Calculated properties

Compound & Case & Method & Remark & Result \\
\hline
acetic acid adsorbed on fluorinated anatase TiO2(001), with 4.7 terminal F per nm² & coverage 0.78 per nm², intact & r²SCAN+rVV10 & the real surface's reconstruction is left out & shortest bond from adsorbate O to surface Ti 1.99 Å; shortest hydrogen bond (O-H···F, from the adsorbate's H to the acceptor) 1.68 Å; largest change in C-O bond length on adsorption -0.063 Å; largest change in O-H bond length on adsorption 0.023 Å; largest change in C-C bond length on adsorption -0.015 Å \\
SiH$_3$OCH(CH$_3$)$_2$/C54-TiSi$_2$(131) (Si/Ti-terminated, axis convention a < b < c) & - & rev-vdW-DF2 & some starts fell apart, so it may be short-lived & shortest bond from adsorbate O to surface Ti 1.98 Å; shortest bond from adsorbate Si to surface Ti 2.60 Å; shortest bond from adsorbate H to surface Ti 1.83 Å; C-C bond length within the adsorbate 1.52 Å; C-O bond length within the adsorbate 1.47 Å; O-Si bond length within the adsorbate 1.82 Å \\